Computed values

| Crystal | Space group | Case | Method | Remark | Result |
|---|---|---|---|---|---|
| GaInSeTe | Cm | 2D sheet, 3-layer stack | PBE+D3(BJ) | - | mean distance to the nearest neighbour 2.595 Å; height between the outermost atoms 22.68 Å; mean spacing of the layers 8.524 Å |
| HfMoO5 | Pm | - | DFT-PBEsol | - | lattice constant a 3.921 Å; lattice constant b 3.759 Å; lattice constant c 6.461 Å; density 6.247 g/cm³; mean distance to the nearest neighbour 1.877 Å; mean distance from Mo to its 6 nearest neighbours 1.919 Å |
| RbCd4As3 | R-3m | (11-20) surface, 11.2 Å film | DFT-PBEsol | - | work function 4.12 eV |
| Al | Fm-3m | (001) surface, 4.0 Å film | r2SCAN+D3(BJ) | - | density of states within about 0.2 eV of the Fermi level 0.472 states/eV per atom |
| Si2CGe | Cm | As dopant on a Ge site (AsGe) (site 1 of 2), doped with 25% arsenic | DFT-PBEsol | - | lattice constant a 11.33 Å; lattice constant b 3.466 Å; lattice constant c 6.171 Å; mean distance from the doped site to its 4 nearest neighbours 2.383 Å; change in volume per atom 0.103 % |
| Al4GaP2Sb3 | R3m | - | PBE+D3 | doubtful | mean electron mass 0.24 m_e |
| NiPt5Ge3Si(010) surface | Amm2 | 3.5 Å slab | DFT-PBE | doubtful: it includes the strain energy of another functional's geometry | surface energy 0.84 J/m2 |
| ScLiSn | F-43m | neutral Sc vacancy, 24-atom cell, from the pure elements | PET-MAD-S 1.6 (machine-learned potential) | - | defect formation energy 0.42 eV |